formula, symmetry, functional, remark, result
K₂O(110) (Fm-3m) on BeSe(110) (F-43m), -, r2SCAN+rVV10 with HSE06 band edges, -, ΔEv (K₂O relative to BeSe) 0.695 eV; ΔEc (K₂O relative to BeSe) 0.574 eV
Ca₂SnO₄(101) (Pbam)/BaTiO₃(110) (P4mm), -, r2SCAN+rVV10, -, work per unit area to separate the interface into two free surfaces 1.30 J/m²; shortest interatomic distance across the interface 1.86 angstrom; interface dipole potential -0.780 eV
ScTi3V4W4B8C4, Pmm2, r2SCAN meta-GGA, -, shear modulus 197 GPa; Young modulus 479 GPa
SrGaGeN₃, P2₁, r2SCAN meta-GGA, -, ΔHf -0.68 eV/atom
ZnPdF₆(01-12) (R-3) on YScO₃(110) (Pnma), -, r2SCAN+rVV10 with HSE06 band edges, -, ΔEv (ZnPdF₆ relative to YScO₃) -2.15 eV; ΔEc (ZnPdF₆ relative to YScO₃) -4.55 eV
WSe₂(0001) (P6₃/mmc)/Ca₂SnO₄(010) (Pbam), -, r2SCAN+rVV10, -, work per unit area to separate the interface into two free surfaces 0.513 J/m²; shortest interatomic distance across the interface 3.21 angstrom; interface dipole potential 0.494 eV
TiAl₃(001) (I4/mmm)/NaCl(100) (Fm-3m), -, r2SCAN+rVV10, -, shortest interatomic distance across the interface 2.67 angstrom; interface dipole potential 2.24 eV
"MgSiN₂(120) (Pna2₁) on ScAlN₂(100) (Pmc2₁) [wurtzite (11-20)], fit 2", -, r2SCAN+rVV10 with HSE06 band edges, -, ΔEv (MgSiN₂ relative to ScAlN₂) 0.778 eV; ΔEc (MgSiN₂ relative to ScAlN₂) 2.16 eV
TiC(100) (Fm-3m)/Bi(0001) (R-3m), -, r2SCAN+rVV10, -, work per unit area to separate the interface into two free surfaces 0.637 J/m²; shortest interatomic distance across the interface 2.53 angstrom; Φ(TiC) − Φ(Bi) 0.532 eV
Pt(001)/ScPO₄(100), -, r2SCAN+rVV10, this method failed a lab check: a work of adhesion's change between two substrates, reversible work per unit area to separate the interface into two free surfaces 0.820 J/m²; work of adhesion (lesser of the work of separation and twice the metal surface energy) 0.821 J/m²; Young–Dupré contact angle 132 deg
LiC9, P6/mmm, r2SCAN meta-GGA, -, density 2.19 g/cm³; energy relative to the most stable decomposition products 2 meV/atom; crystal binding energy relative to isolated atoms 7.03 eV/atom; density of states at the Fermi level 0.15 per eV per atom
PtSe₂(0001) (P-3m1)/HfO₂(10-1) (P2₁/c) stack, -, r2SCAN+rVV10 with HSE06 band edges, this method failed a lab check: a barrier's change between two metals on one substrate, electron barrier height 3.34 eV; hole barrier height 2.33 eV
NaCl(110) (Fm-3m) on CeO₂(110) (Fm-3m), -, r2SCAN+rVV10 with HSE06 band edges, -, ΔEv (NaCl relative to CeO₂) 0.123 eV; ΔEc (NaCl relative to CeO₂) 3.33 eV
"SrF₂(111) (Fm-3m) on SrV₂O₆(100) (Pnma), fit 2", -, r2SCAN+rVV10 with HSE06 band edges, -, ΔEv (SrF₂ relative to SrV₂O₆) 1.03 eV; ΔEc (SrF₂ relative to SrV₂O₆) 5.90 eV
La₂BiO₂(101) (I4/mmm)/CdS(0001)A (P6₃mc), -, r2SCAN+rVV10, -, shortest interatomic distance across the interface 2.20 angstrom; interface dipole potential -2.46 eV
HfTa5Ni6Al6, Cm, r2SCAN meta-GGA, -, shear modulus 117 GPa; Young modulus 292 GPa